DFT results

With PBE+D3, we obtain for a 2D form of Sb₂STe₂ in R3m (1 layer) (remark: doubtful) a conduction band minimum below the vacuum level of 3.9 eV. Calculations on MnFePdNiPt₄ in Amm2 with MACE-MPA-0 (machine-learned potential) yield an incompressibility of 214 GPa. Calculations on Ge₂CO₂ in I4̄m2 with PBE+D3(BJ) yield a lowest zone-center optical phonon frequency (negative if imaginary) of 167.6 1/cm. With PET-OMAD-S (machine-learned potential), we obtain for the (101̄0) facet of Sr₂MgH₆ in P3̄m1 (14.1 Å film) a surface energy of 0.7 J/m^2. With r2SCAN, we obtain for the (010) facet of NbW in Cmmm (11.2 Å film) an E_vac − EF of 4.7 eV. Calculations on a (110)-oriented film of MgAu (about 9 Å thick, with Zn for the outermost Mg) with PBE yield an E_vac − EF of 4.7 eV. Calculations on the (112̄0) facet of In₂PSb in R3m (4.4 Å film) with PBE yield a conduction band minimum below the vacuum level of 3.4 eV. Calculations on a Fᵢ⁰ center in GaF₃ in R3̄c (32-atom cell) with HSE06@PBE yield a computed electronic gap between occupied and empty levels of 4.544 eV, a net magnetic moment of the simulation cell (spin only) of 1 μ_B and a maximum spin magnetic moment on a single atom of 0.535 μ_B. With PBEsol, we obtain for SnSeS in Imma an a of 7.396 Å, a b-axis length of 7.633 Å, a lattice constant c of 10.53 Å, a density ρ of 5.132 g/cm^3, an average nearest-neighbor distance ⟨dNN⟩ of 2.623 Å and a smallest interatomic separation of 2.585 Å. Calculations on the (001) facet of Ti₂CrN₃ in Immm (17.5 Å film) with PBEsol yield a density of states within about 0.2 eV of the Fermi energy of 0.384 states/eV per atom, an electron spin polarization in an energy window around EF of -7.83 % and a maximum spin magnetic moment on a single atom of 2.099 μ_B. With r2SCAN, we obtain for the (010) facet of Ga₃PAs₂ in Imm2 (11.8 Å film) an average nearest-neighbor distance ⟨dNN⟩ of 2.384 Å, a film thickness measured between the outermost atomic centers of 10.36 Å and a smallest interatomic separation of 2.332 Å. Calculations on a Fe_Ga center (site 1 of 4) in Ga₄PAs₃ in R3m (under -0.5% of biaxial strain in the (0001) plane ({111} on the underlying cubic axes), 1 in 16) with LDA (remark: doubtful: the moment doesn't fit the electron count, so bands are partly filled on this k-mesh) yield a net magnetic moment of the simulation cell (spin only) of 3.454 μ_B and a maximum spin magnetic moment on a single atom of 2.688 μ_B. Calculations on the (110) facet of β-SbO₂ (7.9 Å film) with PBEsol yield a surface energy of 1.2 J/m^2. Calculations on a (110)-oriented film of ScSe (about 12 Å thick, with S for the outermost Se) with PBEsol yield an E_vac − EF of 2.8 eV. With LDA (VWN), we obtain for a sheet of Bi2Te3 in R-3m (3 layers) a computed minimum direct band gap of 0.420 eV. In experiments on bulk Bi2Te3 (R-3m), the smallest direct gap is 0.18 eV. Calculations on a Ge_In center in InAl₃O₆ in R3 (1 in 4) with PBEsol yield an a of 4.952 Å, a lattice constant c of 13.30 Å, a mean distance between the dopant and its 6 nearest neighbours of 2.125 Å and a volume change per atom of -0.622 %.